DFT results

CdSnGeAsP [P1] was studied in r2SCAN, where its color coordinate L* equals 73, its a* equals 1, its b* equals 0.00 and its chroma C* equals 1.
dinickel germanide [Pmmn] was studied in r2SCAN, where its color coordinate L* equals 79, its a* equals 1, its b* equals 11 and its chroma C* equals 11.
Mo2NiRh6 [C2/m] was studied in r2SCAN, where its color coordinate L* equals 88, its a* equals 0.00, its b* equals -1 and its chroma C* equals 1.
Within r2SCAN, Mg4Zn3Ga4 [P2/m] is found to have a color coordinate L* of 91, an a* of -2, a b* of 4 and a chroma C* of 4.
La3SiTe2 [Immm] was studied in r2SCAN+rVV10, where its color coordinate L* equals 63, its a* equals -2, its b* equals -1 and its chroma C* equals 2.
Within r2SCAN, LaWC2 [Pnma] is found to have a color coordinate L* of 71, an a* of 0.00, a b* of 1 and a chroma C* of 1.
Within r2SCAN, Y2Ni2Si3 [Cmcm] is found to have a color coordinate L* of 76, an a* of -2, a b* of 5 and a chroma C* of 6.
Sc4Ir2ZnGa [R-3m] was studied in r2SCAN, where its color coordinate L* equals 65, its a* equals 10, its b* equals -4 and its chroma C* equals 10.
Within r2SCAN, Zr3CoCu2 [Cmmm] is found to have a color coordinate L* of 74, an a* of 0.00, a b* of 5 and a chroma C* of 5.
copper ditelluride [Pnnm] was studied in r2SCAN+rVV10, where its color coordinate L* equals 78, its a* equals -2, its b* equals 12 and its chroma C* equals 12.
Within r2SCAN, La2Ir4ZnP3 [P-4m2] is found to have a color coordinate L* of 74, an a* of 0.00, a b* of 1 and a chroma C* of 1.
Within r2SCAN, LaRhGa4 [Cmcm] is found to have a color coordinate L* of 82, an a* of 1, a b* of 3 and a chroma C* of 3.